{"compound": "cleavage of the Si–Br bond by water, assisted by HF, in the Si(SiH3)3–Br cluster model of halogen-etched silicon in aqueous solution", "system": "3 additional explicit water molecules, 1 M etchant, associative mechanism", "method": "PBE0-D3(BJ)/SMD//B3LYP-D4", "remark": "this method missed its lab check; no saddle was found, so a constrained structure stands in for it", "relative Gibbs energy of TS1 (Si-O formation, 25 °C, separated reactants taken as zero) [kJ mol⁻¹]": 39.3}
{"compound": "the aqueous cleavage of the Ge-Si bond of GeH2(SiH3)-SiH3 (a cluster model of SiGe) by OH⁻", "system": "6 further explicit waters, etchant at 1 mol/L, direct path with no adduct", "method": "PBE0-D3(BJ)/SMD//B3LYP-D4", "remark": "this method missed its lab check; no saddle was found, so a constrained structure stands in for it", "free energy ΔG at 25 °C of the first activated complex, in which Ge-O forms as Ge-Si breaks, taking the separated reactants as zero [kJ mol⁻¹]": 121.4}
{"compound": "the aqueous cleavage of the Si-Cl bond of Si(SiH3)3-Cl (a cluster model of silicon after a halogen's etch) by water", "system": "2 further explicit waters, in pure water, associative path", "method": "r2SCAN-D4/SMD//B3LYP-D4", "remark": "this method missed its lab check; no saddle was found, so a constrained structure stands in for it", "relative Gibbs energy of TS1 (Si-O formation, 25 °C, separated reactants taken as zero) [kJ mol⁻¹]": 25.6}
{"compound": "aqueous oxidation of the Si-Si bond of SiH2(OH)-SiH3 (a silicon cluster model) by H2O2 with F⁻", "system": "3 additional explicit water molecules, 1 M preassociated etchant, stepwise oxidation", "method": "ωB97M-V/C-PCM//B3LYP-D4", "remark": "this method missed its lab check; the vibrations don't confirm a saddle", "ΔG‡(TS1) vs. separated reactants (Si–O formation + H transfer, 25 °C) [kJ mol⁻¹]": 49.7}
{"compound": "aqueous cleavage of the Ge-O bond of Ge(GeH3)3-OGeH3 (a cluster model of germanium's native oxide) by HF with H3O⁺", "system": "associative reaction path, 1 M etchant as a preformed complex, 3 added explicit waters", "method": "PBE0-D3(BJ)/SMD//B3LYP-D4", "remark": "this method missed its lab check", "ΔG‡(TS1) vs. separated reactants (Ge–F formation + H transfer, 25 °C) [kJ mol⁻¹]": 20.7, "ΔGIM relative to the sum of the isolated reactants (adduct intermediate, T = 25 °C) [kJ mol⁻¹]": 10.6, "Gibbs free energy of the product complex relative to the separated reactants at 25 °C [kJ mol⁻¹]": -2.0}
{"compound": "wet-etch step in which aqueous NH2O⁻ breaks the Si-H bond in silicon native oxide (modeled as the cluster Si(OSiH3)2(SiH3)-H)", "system": "3 additional explicit water molecules, 1 M etchant, associative mechanism", "method": "ωB97M-V/SMD//B3LYP-D4", "remark": "this method missed its lab check; no saddle was found, so a constrained structure stands in for it", "relative Gibbs energy of TS1 (Si-O formation, 25 °C, separated reactants taken as zero) [kJ mol⁻¹]": 28.1}
{"compound": "aqueous hydrolysis of the Si-O bond of the silicon cluster model SiH2(SiH3)-OH", "system": "associative reaction in pure water with 3 more waters included explicitly", "method": "ωB97M-V/C-PCM//B3LYP-D4", "remark": "this method missed its lab check; in ωB97M-V/SMD it lies below a neighboring minimum, so is no barrier from that side", "ΔG_TS1 vs. isolated reactants (Si–O bond making plus 2 H transfers, T = 25 °C) [kJ mol⁻¹]": 99.0, "ΔG_TS2 (Si-O breaking + 2 H transfers, T = 25 °C, relative to the free reactants) [kJ mol⁻¹]": 97.9}
{"compound": "the aqueous cleavage of the Si-Si bond of SiH2F-SiH3 (a cluster model of silicon) by acid hydrolysis with H3O⁺", "system": "3 further explicit waters, etchant at 1 mol/L, associative path", "method": "ωB97M-V/C-PCM//B3LYP-D4", "remark": "this method missed its lab check; no saddle was found, so a constrained structure stands in for it; probably too high, as the hydronium must stay beside the bond", "relative Gibbs energy of TS1 (Si-O formation, 25 °C, separated reactants taken as zero) [kJ mol⁻¹]": 67.5}